Computed values

When gaseous MoO2(CH3N(CH3)NH)I is calculated with ωB97X-D3(BJ), the dipole moment is 7.03 D. We ran ωB97X-D3(BJ) on gaseous In(OH)F2 and found that its dipole moment is 2.15 D. When gaseous Rh(CH2CHCHCH2)(PH2) is calculated with ωB97X-D3(BJ), the dipole moment is 2.95 D. We ran ωB97X-D3(BJ) on gaseous Ir(EtCp)(CO)2 and found that its dipole moment is 3.84 D. We ran ωB97X-D3(BJ) on gaseous Rh(CH3)3F3 (remark: a species has a lower, rearranged form) and found that its dipole moment is 3.37 D. When gaseous Al(CH3O)3 is calculated with ωB97X-D3(BJ), the dipole moment is 0.01 D. When gaseous Gd(C5HMe4)3 (C5HMe4 has SMILES Cc1c(C)c(C)[cH-]c1C) (from the crystal with space group R-3, 2 formula units per primitive cell, hypothetical packing copied from the Y analogue) is calculated with rev-vdW-DF2, the dipole moment is 0.03 D, the lowest harmonic wavenumber is 40 cm-1 and the mean Gd-C bond length is 2.736 Å. When gaseous Mn(C10H27Si3)(C9H21Si2) (C10H27Si3 has SMILES C[Si](C)(C)[C-]([Si](C)(C)C)[Si](C)(C)C, C9H21Si2 has SMILES C[Si](C)(C)C=C[CH-][Si](C)(C)C) (from the crystal with space group P-1, 2 formula units per primitive cell) is calculated with rev-vdW-DF2, the dipole moment is 1.15 D, the lowest harmonic wavenumber is 24 cm-1 and the mean Mn-C bond length is 2.216 Å. When gaseous Hf(OSi(CH3)(OSiH3)2)(CH3O)(MeCp)2 is calculated with ωB97X-D3(BJ), the dipole moment is 2.93 D. We ran ωB97X-D3(BJ) on gaseous Hf(OSiH2OSiH2OSiH2OSiH2(cyclo[CHCHCHCHCH]))(CH3)2Cp and found that its dipole moment is 1.87 D. We ran ωB97M-V without VV10//ωB97X-D3(BJ) on gaseous Ti(C5Me5)H3 (name: trihydrido(pentamethylcyclopentadienyl)titanium) and found that its dipole moment is 2.97 D. We ran rev-vdW-DF2 on gaseous Zr(C11H23N2)(C5Me5)Cl2 (C11H23N2 has SMILES CCN=C([N-]C(C)(C)C)C(C)(C)C) (from the crystal with space group P21/c, 8 formula units per primitive cell, an ordered model of a disordered crystal) and found that its dipole moment is 4.73 D, its mean Zr-Cl bond length is 2.428 Å, its mean Zr-N bond length is 2.256 Å and its mean Zr-C bond length is 2.557 Å. When gaseous Sn(C2H5)(CH3)3 is calculated with ωB97X-D3(BJ), the dipole moment is 0.09 D. When gaseous ZrC16H38N2O4, the monomer of Zr2(C7H17N2O)2(OiPr)6 (C7H17N2O has SMILES CN(C)CC([O-])CN(C)C) (from the crystal with space group C2/c, 4 formula units per primitive cell, an ordered model of a disordered crystal) is calculated with rev-vdW-DF2, the dipole moment is 2.71 D. We ran ωB97X-D3(BJ) on gaseous Ti(NH2)2Br2 and found that its dipole moment is 3.71 D. We ran rev-vdW-DF2 on gaseous C4N4S4Si (SMILES S=C=N[Si](N=C=S)(N=C=S)N=C=S) (from the crystal with space group I41/a, 8 formula units per primitive cell) and found that its dipole moment is 0.00 D, its lowest harmonic wavenumber is 9 cm-1 and its mean Si-N bond length is 1.687 Å.